Computed values

| crystal | symmetry | case | functional | result | experimental value |
|---|---|---|---|---|---|
| 4H-gallium(III) nitride | - | - | HSE06 | lattice thermal conductivity along the most conductive direction at 300 K from the Boltzmann transport equation with HSE06 186.42 W/mK; increase in lattice thermal conductivity on isotopic purification at 300 K (HSE06) 37.9 % | - |
| Ca3Mg2Cu2As4 | P-3m1 | - | strained cells' levels (r²SCAN, without spin-orbit coupling) | deformation potential constant E1 for electrons 2.5 eV | - |
| MgZnS2 | R3m | temperature: 300, grain: 20 | Boltzmann equation in PET-MAD, on a structure that the potential relaxed and DFT didn't | average phonon thermal conductivity at 300 K from Boltzmann transport with an ML potential 18.33 W/mK; largest eigenvalue of the κl tensor at 300 K (MLIP + BTE) 19.66 W/mK; lowest directional lattice thermal conductivity at 300 K from the Boltzmann transport equation with a machine-learning interatomic potential 15.67 W/mK; κph anisotropy ratio (max/min, 300 K, MLFF + BTE) 1.25; average isotopically pure lattice thermal conductivity at 300 K (BTE, machine-learning potential) 19.29 W/mK; average phonon linewidth as a percentage of frequency at 300 K from a BTE calculation with a machine learning potential (MLP) 1.00 % | - |
| Zn4As2Br3 | Pa-3 | - | r²SCAN | net spin moment 0.00 μB/atom | - |
| NaW3Te3 | C2/m | - | r²SCAN+rVV10 | cell volume per atom 26.2 Å³/atom | - |
| YTh2H6 | Immm | - | PBEsol | cell volume per atom 12.7 Å³/atom | - |
| AgPb3 | P4/mmm | (103) facet | r²SCAN+rVV10 | surface energy σ 0.60 J m⁻² | - |
| ZnIn3AsSe4 | P1 | - | r²SCAN+rVV10 | cell volume per atom 27.3 Å³/atom | - |
| Mg3GaN | Pm-3m | - | PBEsol | electrical resistivity of a square nanowire 8 nm wide at 300 K 31.5 uOhm cm | - |
| FeCoSi4 | Cmce | double counting: fixed, bands: r2scan, kelvin: 600 | r²SCAN+DMFT at 600 K with a fixed double counting | change in resistivity ρ on lowering the assumed scattering rate from Γ to Γ/10 69 % | - |
| fluorite-type platinum dialuminide | Fm-3m | - | r²SCAN | density ρ 8.04 g/cm3; formation energy ΔEcp relative to the most competing phases -30 meV atom⁻¹; E_coh 5.25 eV/atom; N(EF) 0.38 per eV per atom | density = 7.963 g/cm³ (X-ray) |
| Na2HgGeS4 | Pmn2_1 | - | r²SCAN | formation energy from the elements -0.78 eV/atom | - |
| rock-salt GeSe | Fm-3m | (100) surface | r²SCAN | surface energy σ 0.16 J m⁻² | - |
| Li2Sr5Ca10Si4S18 | R-3m | - | r²SCAN+rVV10 | bulk modulus K 59 GPa | - |
| Cs4Au3Cl | I4/mmm | - | r²SCAN | cell volume per atom 47.0 Å³/atom | - |
| BeAs2 | C2/c | - | r²SCAN | G-modulus 58.6 GPa; Young's modulus E 140 GPa | - |